CoSrO6I (space group P312, no. 149) by GGA-PBEsol → shear modulus (VRH average) 52.08 GPa, Young's modulus (Voigt–Reuss–Hill average) 134.7 GPa, c11 230.9 GPa, c12 101.1 GPa, c13 59.42 GPa
A15 BiNb3 by PET-OMAD-S (machine-learned potential) → shear modulus (VRH average) 64.91 GPa, Young's modulus (Voigt–Reuss–Hill average) 171.5 GPa, c11 270.1 GPa, c12 104.6 GPa, c44 55.14 GPa, Hill-averaged Poisson ratio 0.321
thallium iridium telluride (TlIrTe2) (space group P-3m1, no. 164) by SevenNet-0 (machine-learned potential) → shear modulus (VRH average) 9.28 GPa, Young's modulus (Voigt–Reuss–Hill average) 25.63 GPa, c11 64.78 GPa, c12 43.67 GPa, c13 25.76 GPa, c33 33.99 GPa
V2AgCu (space group P4mm) by PET-MAD-S 1.6 (machine-learned potential) → shear modulus (VRH average) 50.70 GPa, Young's modulus (Voigt–Reuss–Hill average) 136.5 GPa, c11 187.7 GPa, c12 145.8 GPa, c13 123.2 GPa, c33 177.3 GPa
Mg2SeTe (space group P3m1) by PET-OMAD-S (machine-learned potential) → shear modulus (VRH average) 11.37 GPa, Young's modulus (Voigt–Reuss–Hill average) 31.08 GPa, c11 55.52 GPa, c12 34.04 GPa, c13 28.26 GPa, c33 57.97 GPa
silver cadmium aluminum selenide (AgCdAlSe3) (space group Cm, no. 8) by PET-OMat-S (machine-learned potential) → shear modulus (VRH average) 16.08 GPa, Young's modulus (Voigt–Reuss–Hill average) 43.40 GPa, Hill-averaged Poisson ratio 0.349, v_L (polycrystal) 3.732 km/s, S-wave velocity of the polycrystalline material 1.795 km/s, θ_D from elastic constants 200.7 K
TiSi3O8 (space group Pmmm) by GGA-PBEsol → shear modulus (VRH average) 169.4 GPa, Young's modulus (Voigt–Reuss–Hill average) 419.7 GPa, Hill-averaged Poisson ratio 0.239, v_L (polycrystal) 10.82 km/s, S-wave velocity of the polycrystalline material 6.336 km/s
Sr-Pd-In compound Sr2Pd3In (space group R-3m, no. 166) by MACE-MPA-0 (machine-learned potential) → shear modulus (VRH average) 24.33 GPa, Young's modulus (Voigt–Reuss–Hill average) 64.04 GPa, c11 91.19 GPa, c12 28.90 GPa, c13 43.47 GPa, c33 117.1 GPa
strontium antimonide (SrSb) (space group P63/mmc, no. 194) by GGA-PBEsol → shear modulus (VRH average) 18.66 GPa, Young's modulus (Voigt–Reuss–Hill average) 47.78 GPa, c11 56.74 GPa, c12 32.51 GPa, c13 19.37 GPa, c33 70.16 GPa
Ag2ZnGeS4 (space group I-42m) by PET-MAD-S 1.6 (machine-learned potential) → shear modulus (VRH average) 19.61 GPa, Young's modulus (Voigt–Reuss–Hill average) 53.09 GPa, c11 71.04 GPa, c12 52.69 GPa, c13 51.64 GPa, c33 93.24 GPa
wurtz-stannite GaCd2AgSe4 (space group Pmn21, no. 31) by MACE-MPA-0 (machine-learned potential) → shear modulus (VRH average) 14.07 GPa, Young's modulus (Voigt–Reuss–Hill average) 37.96 GPa, Hill-averaged Poisson ratio 0.349, v_L (polycrystal) 3.381 km/s, S-wave velocity of the polycrystalline material 1.628 km/s, θ_D from elastic constants 179.2 K
TiAuZnAl (space group Pmmm) by PET-OMAD-S (machine-learned potential) → shear modulus (VRH average) 51.76 GPa, Young's modulus (Voigt–Reuss–Hill average) 136.2 GPa, Hill-averaged Poisson ratio 0.315, v_L (polycrystal) 4.587 km/s, S-wave velocity of the polycrystalline material 2.382 km/s, θ_D from elastic constants 319.4 K
ordered GaP0.4As0.6 (space group Imm2, no. 44) by PET-OMat-S+D3(BJ) (machine-learned potential) → shear modulus (VRH average) 42.90 GPa, Young's modulus (Voigt–Reuss–Hill average) 107.7 GPa, Hill-averaged Poisson ratio 0.255, H_V (empirical estimate) 6.478 GPa, v_L (polycrystal) 5.189 km/s, S-wave velocity of the polycrystalline material 2.976 km/s
KSiH3 (space group P21/m, no. 11) by PET-OMAD-S (machine-learned potential) → shear modulus (VRH average) 9.44 GPa, Young's modulus (Voigt–Reuss–Hill average) 22.68 GPa, Hill-averaged Poisson ratio 0.202, v_L (polycrystal) 4.036 km/s, S-wave velocity of the polycrystalline material 2.466 km/s, θ_D from elastic constants 328.5 K
Al2InAs2Sb (space group Cm, no. 8) by GGA-PBEsol → shear modulus (VRH average) 30.35 GPa, Young's modulus (Voigt–Reuss–Hill average) 77.65 GPa, highest Γ-point phonon frequency of the simulation cell 347.6 cm^-1, Hill-averaged Poisson ratio 0.279, H_V (empirical estimate) 4.583 GPa, v_L (polycrystal) 4.643 km/s
potassium rhodium oxide (KRhO2) (space group P63/mmc, no. 194) by PET-OMAD-S (machine-learned potential) → shear modulus (VRH average) 73.55 GPa, Young's modulus (Voigt–Reuss–Hill average) 184.9 GPa, c11 272.0 GPa, c12 96.40 GPa, c13 57.46 GPa, c33 197.4 GPa